Simulation summary

Within r2SCAN+rVV10, a shorted FeCAP made of (001)-oriented Pca21 Hf₀.₅Zr₀.₅O₂ and W(110) electrodes (8 cation planes thick, ordered alloy, bcc W strained to fit the film, single domain, polarization counted from cubic fluorite, with Si in place of all the outermost cations at its top interface, polarized away from the top interface, at the interface that the polarization points toward) (remark: not checked against measurements; an interface reacted) is found to have an interfacial O–W contact density (O in the film, W in the electrode) of 8.8 per nm², a minimum d(O–W) across the interface (film O, electrode W) of 2.02 angstrom, an average O–W contact length (O in the film, W in the electrode) of 2.09 angstrom, an interfacial Zr–W contact density (Zr in the film, W in the electrode) of 15.1 per nm², a minimum d(Zr–W) across the interface (film Zr, electrode W) of 2.82 angstrom and an average Zr–W contact length (Zr in the film, W in the electrode) of 3.26 angstrom.